formula	symmetry	case	functional	remark	result
an extra Co atom in amorphous MgSiO3	-	charge +2, Fermi level at mid-gap, mean over cells' lowest sites	r²SCAN	not checked against measurements; a learned potential made the glass; the glass settled further in some cells	solution energy (against bulk Co) 1.62 eV; solution energy (against a free Co atom) -3.00 eV
TaSi2	P6222	Sn on Ta's site	optB86b-vdW on r2SCAN geometries	not checked against measurements	solution energy (against bulk Sn and bulk Ta) 5.33 eV
tantalum nitride (Ta$_{5}$N$_{6}$)	P6$_{3}$/mcm	interstitial palladium atom	r²SCAN	not checked against measurements; the ideal crystal is unstable in this method	solution energy (against bulk Pd) 4.05 eV
ZrN	Fm-3m	interstitial Os	optB86b-vdW on r2SCAN geometries	not checked against measurements; it pushes an atom of N off its site	solution energy (against bulk Os) 9.96 eV
tantalum nitride	P$\bar{6}$2m	ruthenium substitutional on tantalum, lowest-energy inequivalent site, rich limits bounded by the elemental phases or spontaneous vacancy formation, competing compounds not considered	PBEsol on r2SCAN geometries	not checked against measurements; may not be converged with the cell's size	solution energy (Ta-rich, Ru from bulk Ru) 3.28 eV; solution energy (N-rich, Ru from bulk Ru) 0.60 eV
niobium	Im$\bar{3}$m	F–vacancy complex, fluorine uptake from gaseous F$_{2}$ at a site bordered by 5 Nb, counting the cost of creating the vacancy	RPBE on rescaled r2SCAN geometries	not checked against measurements	solution energy (without zero-point energy) -0.47 eV; solution energy (with zero-point energy from r2SCAN) -0.45 eV
platinum dialuminide	Fm$\bar{3}$m	interstitial bromine atom, most stable configuration, Br on the site of a displaced Pt atom, 8 Al and 1 Pt neighboring Br, host Pt left off lattice positions, relative to Br$_{2}$ gas	r2SCAN+rVV10 on rescaled r2SCAN geometries	not checked against measurements; the lowest interstitial has a host atom off its site, which may take a high barrier to reach; in the undisturbed crystal it would dissolve less, bind to vacancies much more strongly and perhaps move faster	solution energy (without zero-point energy) 0.91 eV; solution energy (with zero-point energy from r2SCAN) 0.92 eV
an extra Ni atom in amorphous Ta2O5	-	charge +2, Fermi level at mid-gap, mean over cells' lowest sites	r2SCAN+rVV10 on r2SCAN geometries	not checked against measurements; a learned potential made the glass	solution energy (against bulk Ni) -0.72 eV; solution energy (against a free Ni atom) -5.57 eV
ZrC	Fm-3m	Co on Zr's site, rich limits set by the pure elements or spontaneous vacancies, ignoring other compounds	PBEsol on r2SCAN geometries	not checked against measurements	solution energy (Zr-rich, Co from bulk Co) 4.80 eV; solution energy (C-rich, Co from bulk Co) 3.83 eV
niobium diboride	P6/mmm	aluminum substitutional on niobium	optB86b-vdW on r2SCAN geometries	not checked against measurements	solution energy (against bulk Al and bulk Nb) 2.29 eV
niobium nitride	P$\bar{6}$m2	indium substitutional on nitrogen	optB86b-vdW on r2SCAN geometries	not checked against measurements	solution energy (against bulk In and N2) 12.26 eV
single interstitial Rh atom in a-Nb$_{2}$O$_{5}$	-	charge state -1, E$_{F}$ at midgap, averaged over the lowest-energy site of each cell	r²SCAN	not checked against measurements; a learned potential made the glass; the glass settled further in some cells	solution energy (against bulk Rh) 2.89 eV; solution energy (against a free Rh atom) -2.52 eV
single interstitial Ru atom in a-SnO$_{2}$	-	in the 0 charge state, mean over the most stable site of each cell	DD-PBE0 on r2SCAN geometries	not checked against measurements; a learned potential made the glass; charge or spin leaves the guest in some cells; an electronic state is unsure	solution energy (against a free Ru atom) -5.01 eV
W	Pm-3n	interstitial Cr	PBEsol on r2SCAN geometries	not checked against measurements	solution energy (against bulk Cr) 5.63 eV
single interstitial Rh atom in a-CaMgSi$_{2}$O$_{6}$	-	charge state -1, E$_{F}$ at midgap, averaged over the lowest-energy site of each cell	DD-PBE0 on r2SCAN geometries	not checked against measurements; a learned potential made the glass	solution energy (against a free Rh atom) -0.43 eV
an extra Ge atom in amorphous La2O3	-	charge +4, Fermi level at mid-gap, mean over cells' lowest sites	DD-PBE0 on r2SCAN geometries	not checked against measurements; a learned potential made the glass; the glass settled further in some cells; this method may prefer other sites	solution energy (against a free Ge atom) -4.80 eV
titanium monosilicide	Pnma	antimony substitutional on silicon, rich limits from the elemental reference phases or the onset of spontaneous vacancy formation, neglecting secondary compound phases	PBEsol on r2SCAN geometries	not checked against measurements	solution energy (Ti-rich, Sb from bulk Sb) 0.21 eV; solution energy (Si-rich, Sb from bulk Sb) 1.92 eV
dimolybdenum carbide	Pbcn	calcium substitutional on molybdenum, rich limits from the elemental reference phases or the onset of spontaneous vacancy formation, neglecting secondary compound phases	r²SCAN	not checked against measurements	solution energy (Mo-rich, Ca from bulk Ca) 1.63 eV; solution energy (C-rich, Ca from bulk Ca) 1.38 eV
Ni-Al compound Ni$_{2}$Al$_{3}$	P$\bar{3}$m1	interstitial fluorine atom, ground-state interstitial configuration, 2 Al nearest neighbours of F, Ni host atoms displaced from ideal positions, HF source with H$_{2}$ by-product	RPBE on rescaled r2SCAN geometries	not checked against measurements	solution energy (without zero-point energy) 0.56 eV; solution energy (with zero-point energy from r2SCAN) 0.51 eV
Be_i in CDO (SiCOH), CH3/Si = 2/3	-	in the 0 charge state, mean over the most stable site of each cell	r²SCAN	not checked against measurements; the glass is a bond-switching model	solution energy (against bulk Be) 0.87 eV; solution energy (against a free Be atom) -2.92 eV
an extra Ni atom in organosilicate glass (SiCOH) with one methyl group to each Si	-	charge 0, mean over cells' lowest sites	r²SCAN	not checked against measurements; the glass is a bond-switching model	solution energy (against bulk Ni) 2.80 eV; solution energy (against a free Ni atom) -1.79 eV
niobium carbide	Fm$\bar{3}$m	rhenium substitutional on niobium	PBEsol on r2SCAN geometries	not checked against measurements; the ideal crystal is unstable in this method	solution energy (against bulk Re and bulk Nb) 2.67 eV
an extra Rh atom in amorphous Al2SiO5	-	charge +2, Fermi level at mid-gap, mean over cells' lowest sites	DD-PBE0 on r2SCAN geometries	not checked against measurements; a learned potential made the glass	solution energy (against a free Rh atom) -1.94 eV
single interstitial Co atom in a-In$_{2}$O$_{3}$	-	charge state -1, E$_{F}$ at midgap, averaged over the lowest-energy site of each cell	PBEsol on r2SCAN geometries	not checked against measurements; a learned potential made the glass; charge or spin leaves the guest in some cells	solution energy (against bulk Co) 0.71 eV; solution energy (against a free Co atom) -5.11 eV